With HSE06, we obtain for LaAgMgIn₄ (space group P4/mmm) an electronic density of states near the Fermi level (within about 0.2 eV) of 0.390 states/eV per atom.
With r²SCAN+rVV10, we obtain for V₂Co₃ (space group I4/mmm) (at 4 GPa) a V/N of 11.1 Å3/atom.
Calculations on Ca₂BiTaO₆ (space group R-3) with r2SCAN (remark: without LO-TO splitting) yield a highest optical phonon frequency at Γ of 758 1/cm.
Calculations on CrB-type YSi (space group Cmcm) with optPBE-vdW yield an electronic density of states near the Fermi level (within about 0.2 eV) of 0.529 states/eV per atom and an average vF of 4.340 10⁵ m/s.
With PET-MAD-S 1.6 (machine-learned potential), we obtain for Hf₂TiSnC₄ (space group P3m1) a lowest zone-center optical phonon frequency (negative if imaginary) of 72.26 1/cm, an isotropic average of the lattice thermal conductivity tensor at room temperature of 35.57 W m⁻¹ K⁻¹, a basal-plane (⊥ c) lattice thermal conductivity at room temperature of 45.01 W m⁻¹ K⁻¹, a c-axis component of the lattice thermal conductivity tensor at room temperature of 16.70 W m⁻¹ K⁻¹ and a κl,avg (300 K, no isotope scattering) of 39.01 W m⁻¹ K⁻¹.
With HSE06, we obtain for Ta₂Nb₂W₄B₃C (space group Cm) a ΔHf of -0.37 eV atom⁻¹.
With PET-OMat-S (machine-learned potential), we obtain for baddeleyite (ZrO₂) (-3.6% uniaxial strain along [010], other dimensions held) an E_strain of 15.46 meV/atom and a uniaxial stress (tension positive) of -11.31 GPa.
Calculations on ordered Ga₀.₅Al₀.₅P (space group P-4m2) (at 4.5 GPa) with r2SCAN yield a lowest zone-center optical phonon frequency (negative if imaginary) of 120.2 1/cm, an isotropic average of the lattice thermal conductivity tensor at room temperature of 62.46 W m⁻¹ K⁻¹, a basal-plane (⊥ c) lattice thermal conductivity at room temperature of 66.54 W m⁻¹ K⁻¹, a c-axis component of the lattice thermal conductivity tensor at room temperature of 54.31 W m⁻¹ K⁻¹ and a κl,avg (300 K, no isotope scattering) of 64.15 W m⁻¹ K⁻¹.